Computed values

Crystal	Space group	Case	Method	Remark	Result
NTi	Fm-3m	Al diffusing by the vacancy mechanism, on the N sublattice, in a pair with one N vacancy	PBEsol on r²SCAN geometries	not checked against measurements; activation energies built on it missed their lab check	migration energy for three-dimensional diffusion 2.12 eV; highest saddle-point energy for solute jumps, relative to the most stable solute–vacancy pair 1.25 eV
bare Mo(110)	-	full inhibitor layer of acetylacetone (enol) (bound by Hacac → C5H7O2* + ½ H2), 1.54 nm² cell, 3.3 molecules per nm²	r²SCAN+rVV10	this form may be reached only by further steps	average length of the C–Mo bonds anchoring the molecules to the surface 2.37 Å; average length of the O–Mo bonds anchoring the molecules to the surface 2.19 Å; average Bader partial charge of the largest surface-bound fragment of a molecule -1.74 e; change in surface dipole moment per simulation cell from the uninhibited surface (positive when its positive end faces outward) 1.39 e Å
α-cristobalite SiO<sub>2</sub>(101) with 4.9 Q³ silanols/nm²	-	O atom (in C2H6O2Si; bonded to C and Si; accepting an H bond from O; one of 2 alike) of the adsorbed product of the step O-Si(nPr)(OMe)2* + H → O-Si(OMe)2* + C3H8 (earlier: Si(nPr)(OMe)3 binds at O-H and loses OMe as MeOH), 0.61 nm⁻² coverage	HSE06 ΔSCF on r²SCAN+rVV10 geometries	its lab check passed, but had no case like this; the product may have lower forms	O 1s binding energy (referenced to the vacuum level of the adsorbate-free surface, calibrated to one measured line) 538.45 eV; O 1s BE shift from the substrate signal 0.50 eV
interstitial H at the Σ7 (321)[-111] symmetric tilt grain boundary in CsCl-type NiAl	-	Γ = 1/0.92 atoms/nm²	r2SCAN	not checked against measurements	Rice-Wang ΔW<sub>sep</sub> per solute, most favorable free-surface site on either side of the fracture (< 0 embrittling) -0.74 eV; change in work of separation per area, solute in the most favourable surface site on either side of the fracture -0.13 J/m²; free surface segregation energy E<sub>seg</sub> (bulk NiAl interstitial reference, solute in its lowest-energy site on either fracture surface, exothermic negative) -1.28 eV
a-Al<sub>2</sub>O<sub>3</sub> with OH coverage of 7.2 nm⁻²	-	O atom (bonded to C and Hf; accepting an H bond from O; one of 2 alike) of intact adsorbed Hf(OMe)4, 0.90 nm⁻² coverage	PBEsol ΔSCF on r²SCAN+rVV10 geometries	its lab check passed, but had no case like this; one small patch, and a learned potential made the glass; the surface is metastable, as it has a lower form; partly dissociated, with a bond stretched by over 18%; a bond of the surface opens	O 1s binding energy (referenced to the vacuum level of the adsorbate-free surface, calibrated to one measured line) 535.92 eV; O 1s BE shift from the substrate signal -0.13 eV
single gas-phase pair of neutral Al and Zn atoms	-	lowest unrestricted SCF solution located	scalar-relativistic CCSD(T)	unlike r2SCAN's	difference between the numbers of majority- and minority-spin electrons at 1.5 Å 1
Si(100)-(2×1) surface with every surface dimer terminated by one H per atom	-	etch step (*Si)2(*SiH)Si(OH) + H2O2(g) → (*Si)2Si(OH)2 + *SiH(OH) (H2O2 breaking the Si-Si dimer bond), lateral cell area of 1.18 nm²	HSE06-D3(BJ)//r²SCAN+rVV10	not checked against measurements	reactant adsorption energy before reaction (negative means binding) -0.39 eV; E(product) − E(separated reactants) -5.41 eV
gas-phase dissociation WOF4(OMe2) → WF4(OMe2) + O	-	-	PBE0-D3(BJ)//ωB97X-D3(BJ)	not checked against measurements	energy required to break the bond at T = 0 K 7.27 eV
amorphous InGaZnO<sub>4</sub> with a low mass density of 5.53 g cm⁻³	-	Ga atom (bonded to 4 O; 3.52 Å from the defect) at an O vacancy (charge 0; the missing O was bonded to 1 In and 2 Ga; nearest metals Ga at 1.6 Å, In at 1.7 Å, Ga at 2.5 Å, Zn at 3.0 Å and Ga at 3.5 Å)	HSE06 on r²SCAN geometries	such values missed their lab check; a learned potential made the glass	⁷¹Ga quadrupole coupling C_Q (eQV_zz/h) 12.2 MHz
Si<sub>2</sub>Zr	Cmcm	O<sub>i</sub> center	PBEsol + defect scattering theory	not checked against measurements	direction-averaged residual resistivity per atomic percent in the dilute limit 27.8 μΩ cm per at.%
gas-phase bond fission of IrOBr yielding IrBr + O	-	-	r²SCAN-D4//ωB97X-D3(BJ)	not checked against measurements	energy required to break the bond at T = 0 K 5.47 eV
chlorinated m-HfO<sub>2</sub>(-111) with 9.2 Cl/nm²	-	reaction Hf(hfac)3* + Cl* + Hhfac(g) → Hf(hfac)4* + HCl(g) at a top Hf atom (originally bonded to 4 O and 3 Cl), lateral cell area of 1.31 nm²	ωB97M-V//r²SCAN+rVV10	not checked against measurements; a state may be metastable; crowded by its periodic images; includes the strain of a crowded layer; may include a rearrangement of the surface	energy change on ligand uptake -0.20 eV
Ti at the Σ5 (210)[001] symmetric tilt grain boundary in fcc Rh	-	solute coverage 1.24 atoms/nm²	PBEsol	the same calculation in r2SCAN missed its lab check	impurity segregation energy at its preferred segregation site, relative to its preferred site in bulk rhodium (negative if bound) -0.08 eV
cubic Laves phase Au<sub>2</sub>Na	-	relaxed using the r2SCAN functional	LAK	-	⟨v<sub>F</sub>⟩ 10.7 ×10⁵ m/s
B in place of one W atom 2.2 Å below the W(110) surface	-	B relaxes off the site	rev-vdW-DF2	-	height of B relative to the top atomic plane of the clean surface -2.20 Å; B off-centering distance 0.88 Å; B–W nearest-neighbour distance 2.20 Å; QTAIM charge of B -0.67 e; largest host-lattice atomic displacement u<sub>max</sub> 0.11 Å
Al<sub>7</sub>GaN<sub>8</sub>	Cm	Mo<sub>Ga</sub> center, alloy with an ordered atomic arrangement	HSE06	less sure for a partly filled d or f shell; a charge may not be stable; the host's gap may be too narrow	E(−1/−2) - E<sub>VBM</sub> 5.04 eV; E<sub>CBM</sub> - E(−1/−2) 0.19 eV